{"compound": "Ge3Si(1 1 0) surface", "space_group": "I-42d, #122", "system": "7.9 Å thick hydrogen-passivated film", "method": "r²SCAN+D3(BJ)", "valence band maximum below the vacuum level [eV]": 4.6}
{"compound": "CsRbSb2S4(1 0 0) surface", "space_group": "C2, #5", "system": "19.7 Å slab", "method": "optPBE-vdW", "valence band maximum below the vacuum level [eV]": 4.7}
{"compound": "InAl4N2P3(11-20) surface", "space_group": "R3m, #160", "system": "7.3 Å slab", "method": "DFT-PBEsol", "valence band maximum below the vacuum level [eV]": 5.4}
{"compound": "Pb2SeTe(1 0 0) surface", "space_group": "I4_1/amd, #141", "system": "6.3 Å slab", "method": "DFT (LDA)", "valence band maximum below the vacuum level [eV]": 4.7}
{"compound": "Mg3SSe2(0 1 0) surface", "space_group": "Immm, #71", "system": "10.7 Å slab", "method": "HISS", "valence band maximum below the vacuum level [eV]": 6.0}
{"compound": "ZnInAsTe", "space_group": "R3m", "system": "(11-20) surface, 4.3 Å film", "method": "DFT-r2SCAN", "valence band maximum below the vacuum level [eV]": 5.4}
{"compound": "LiInSi2O6(0 0 1) surface", "space_group": "C2/c, #15", "system": "10.1 Å slab", "method": "r²SCAN+D3(BJ)", "valence band maximum below the vacuum level [eV]": 6.2}
{"compound": "Ga4BAs4Sb(11-20) surface", "space_group": "R3m, #160", "system": "5.9 Å slab", "method": "HISS", "valence band maximum below the vacuum level [eV]": 5.3}
{"compound": "Ca2MgAsSb(1 0 0) surface", "space_group": "Cmc2_1, #36", "system": "4.4 Å slab", "method": "DFT-PBEsol", "valence band maximum below the vacuum level [eV]": 3.5}
{"compound": "Cs2MgCl4(0 0 1) surface", "space_group": "I4/mmm, #139", "system": "8.4 Å slab", "method": "N12-SX", "valence band maximum below the vacuum level [eV]": 6.5}
{"compound": "Rb2CoO3(0 0 1) surface", "space_group": "Cmce, #64", "system": "13.0 Å slab", "method": "DFT-PBEsol", "remark": "not the ground state", "valence band maximum below the vacuum level [eV]": 3.0}
{"compound": "Rb2HOBr(0 1 0) surface", "space_group": "P2_1/m, #11", "system": "4.4 Å slab", "method": "HISS", "valence band maximum below the vacuum level [eV]": 6.4}
{"compound": "B4PAsSb2(11-20) surface", "space_group": "R3m, #160", "system": "8.7 Å slab", "method": "DFT-r2SCAN", "valence band maximum below the vacuum level [eV]": 5.1}
{"compound": "rutile MgF2(1 1 0) surface", "system": "16.4 Å slab", "method": "HISS", "valence band maximum below the vacuum level [eV]": 11.4}
{"compound": "CdZn2S2Te(11-20) surface", "space_group": "P3m1, #156", "system": "4.1 Å slab", "method": "DFT-r2SCAN", "valence band maximum below the vacuum level [eV]": 6.0}
{"compound": "MgCdSSe", "space_group": "Pmc21", "system": "(010) surface, 14.4 Å film", "method": "DFT-HSE06", "valence band maximum below the vacuum level [eV]": 6.7}
{"compound": "W2TiSiC4(11-20) surface", "space_group": "P3m1, #156", "system": "8.0 Å slab", "method": "DFT-r2SCAN", "valence band maximum below the vacuum level [eV]": 4.5}
{"compound": "HgZnSeTe(1 0 0) surface", "space_group": "Pmn2_1, #31", "system": "6.4 Å slab", "method": "DFT-PBEsol", "valence band maximum below the vacuum level [eV]": 5.3}
{"compound": "Tl2HfSe3", "space_group": "P21/m", "system": "sheet, 2 layers", "method": "rVV10", "valence band maximum below the vacuum level [eV]": 4.0}
{"compound": "In2Ga6Se7S", "system": "two-dimensional crystal", "method": "DFT-r2SCAN", "valence band maximum below the vacuum level [eV]": 6.0}
{"compound": "NaF3(11-20) surface", "space_group": "R-3m, #166", "system": "5.6 Å slab", "method": "HSE12", "valence band maximum below the vacuum level [eV]": 9.5}
{"compound": "SrMg2As2(10-11) surface", "space_group": "P-3m1, #164", "system": "6.8 Å slab", "method": "DFT-PBEsol", "valence band maximum below the vacuum level [eV]": 3.9}
{"compound": "Li2TlAsS4(1 0 0) surface", "space_group": "I-42m, #121", "system": "13.2 Å slab", "method": "DFT-r2SCAN", "valence band maximum below the vacuum level [eV]": 6.2}
{"compound": "CuC4N2H4Cl2", "system": "two-dimensional crystal", "method": "WC", "valence band maximum below the vacuum level [eV]": 5.4}
{"compound": "Sr3PbTe4", "space_group": "P4/mmm", "system": "(110) surface, 9.8 Å film", "method": "r²SCAN+rVV10", "valence band maximum below the vacuum level [eV]": 4.7}
{"compound": "In2AsSb(1 1 0) surface", "space_group": "I-42d, #122", "system": "13.4 Å slab", "method": "DFT (LDA)", "valence band maximum below the vacuum level [eV]": 4.9}
{"compound": "MnTeMoO6", "system": "S_O (3-fold site) in a sheet, 1 in every 24 substituted", "method": "HSE03", "remark": "not the ground state; doubtful", "valence band maximum below the vacuum level [eV]": 6.6}
{"compound": "MgHg4STe4(1 0 0) surface", "space_group": "I-4m2, #119", "system": "4.5 Å slab", "method": "N12-SX", "valence band maximum below the vacuum level [eV]": 5.4}
{"compound": "WMoSSe3", "space_group": "Pmc2_1, #26", "system": "two-dimensional crystal, 2-layer-thick film", "method": "HSE06+D3", "remark": "doubtful", "valence band maximum below the vacuum level [eV]": 5.9}
{"compound": "Cu2GeSe3(1 0 0) surface", "space_group": "Cmc2_1, #36", "system": "17.5 Å slab", "method": "DFT-r2SCAN", "valence band maximum below the vacuum level [eV]": 4.8}
{"compound": "Sc2In2GaN5(0 1 0) surface", "space_group": "Immm, #71", "system": "4.6 Å slab", "method": "r²SCAN+rVV10", "valence band maximum below the vacuum level [eV]": 4.3}
{"compound": "cotunnite (PbCl2)", "space_group": "Pnma, #62", "system": "(1 1 0) face, 7.2 Å slab", "method": "DFT-r2SCAN", "valence band maximum below the vacuum level [eV]": 6.9}